DFT results

PBE gives Ni2 Pt1 (I4/mmm, No. 139) (-0.8% strain applied along the [110] axis) an a of 2.673 Å, a unit-cell parameter c of 10.59 Å, a ρ_calc of 13.72 g cm⁻³, an average nearest-neighbor distance of 2.525 Å, a minimum first-shell coordination distance d_min of Ni of 2.469 Å and a largest Ni–ligand distance in the first coordination shell of 2.673 Å.
PBE predicts that O3 Ti1 Zn1 (Pna2_1, No. 33) (+3% biaxial (001) strain at constant perpendicular cell length) has an energy relative to the unstrained structure of 15.70 meV/atom and an average of the two in-plane principal stresses (tension taken as positive) of 8.341 GPa.